Simulation summary

PBEsol ΔSCF on r²SCAN+rVV10 geometries predicts that a surface W atom (bonded to 10 W, and to Mo of the adsorbate; level with the adsorbate-free surface's top heavy atom) beside reacted MoF6 (split into F4Mo (on W) and 2 × F (on W)) on bare W(110) (coverage 0.88 per nm²) (remark: its lab check passed, but had no case like this; other products may be lower) has a core-level W 4f7/2 binding energy (from the Fermi level, calibrated to one measured line) of 31.05 eV and a core-level W 4f7/2 binding-energy shift (relative to the substrate's own line) of -0.34 eV.